First-principles data

We ran r2SCAN on YGe2 in #65 and found that its DOS at the Fermi level is 0.28 per eV per atom.
We ran r2SCAN on NiRh4IrGa2 in #123 and found that its DOS at the Fermi level is 0.67 per eV per atom.
When LaNi2Al10 in Cmcm is calculated with r2SCAN, the DOS at the Fermi level is 0.49 per eV per atom.
We ran r2SCAN on Y6Mg5Au in #65 and found that its DOS at the Fermi level is 0.83 per eV per atom.
We ran r2SCAN on AgIn3Sn2 in #65 and found that its DOS at the Fermi level is 0.41 per eV per atom.
When TiRu4Ga3 in #139 is calculated with r2SCAN, the DOS at the Fermi level is 0.81 per eV per atom.
When K3Ag2PbCl9 in #164 is calculated with r²SCAN+rVV10, the DOS at the Fermi level is 0.34 per eV per atom.
We ran r2SCAN on RhInSn2 in Cmcm and found that its DOS at the Fermi level is 0.36 per eV per atom.
We ran r2SCAN on Ti2IrPdCu2Ga2 in #115 and found that its DOS at the Fermi level is 0.53 per eV per atom.
When BaMg2Au4Zn in #166 is calculated with r2SCAN, the DOS at the Fermi level is 0.40 per eV per atom.
When Ba2Mg3Bi4 in #64 is calculated with r²SCAN+rVV10, the DOS at the Fermi level is 0.24 per eV per atom.
We ran r2SCAN on FeRh2Pd in #123 and found that its DOS at the Fermi level is 1.16 per eV per atom.
When La6Co2In in #12 is calculated with r2SCAN, the DOS at the Fermi level is 0.67 per eV per atom.
When Ta2VS6 in #12 is calculated with r²SCAN+rVV10, the DOS at the Fermi level is 0.28 per eV per atom.
We ran r2SCAN on NbPd6Ga in #123 and found that its DOS at the Fermi level is 0.20 per eV per atom.
When Heusler YCu2In in #225 is calculated with r2SCAN, the DOS at the Fermi level is 0.33 per eV per atom.
When Ba2Pt6BSb in #166 is calculated with r2SCAN, the DOS at the Fermi level is 0.43 per eV per atom.
We ran r2SCAN on SrCr5S8 in #8 and found that its DOS at the Fermi level is 0.27 per eV per atom.
We ran r2SCAN on NbMo2 in #69 and found that its DOS at the Fermi level is 0.52 per eV per atom.
We ran r2SCAN on Ba4N12Te in #148 and found that its DOS at the Fermi level is 0.42 per eV per atom.
When Ni4GeSi3 in Pm is calculated with r2SCAN, the DOS at the Fermi level is 0.26 per eV per atom.
We ran r2SCAN on Pt2Ag2Au3 in #12 and found that its DOS at the Fermi level is 0.35 per eV per atom.
We ran r2SCAN on Cu4Au3Ga in #71 and found that its DOS at the Fermi level is 0.24 per eV per atom.
We ran r2SCAN on Fe4Pd3Pt2 in #12 and found that its DOS at the Fermi level is 0.68 per eV per atom.